Computed values

Task: estimate the TASK on r²SCAN geometries result for cadmium-doped GaAlAs2 (P-4m2) containing 3.4×10²⁰ cm⁻³ of substitutional Cd_Ga (3.12% of that sublattice) (chemically ordered alloy, periodic neutral impurities, r2SCAN lattice of the undoped host, spin-orbit coupling neglected) (remark: not checked against measurements).
Answer: Ec(Γ) − E_CBM in the undoped host 0.161 eV, doping shift ΔEΓ − ΔEc of the CB valley at Γ relative to the band edge -0.001 eV, conduction valley energy at k = 0.94·M (from Γ) relative to the CBM in the undoped host 0.354 eV and doping-induced change in the energy of the conduction valley at 0.94 of the way along Γ→M relative to the CBM -0.013 eV

Q: What does TASK on r²SCAN geometries give for cadmium-doped GaAlAs2 (P-4m2) containing 3.4×10²⁰ cm⁻³ of substitutional Cd_Al (3.12% of that sublattice) (chemically ordered alloy, periodic neutral impurities, r2SCAN lattice of the undoped host, spin-orbit coupling neglected) (remark: not checked against measurements)?
A: The Ec(Γ) − E_CBM in the undoped host is 0.161 eV, the doping shift ΔEΓ − ΔEc of the CB valley at Γ relative to the band edge is -0.006 eV, the conduction valley energy at k = 0.94·M (from Γ) relative to the CBM in the undoped host is 0.354 eV and the doping-induced change in the energy of the conduction valley at 0.94 of the way along Γ→M relative to the CBM is 0.008 eV.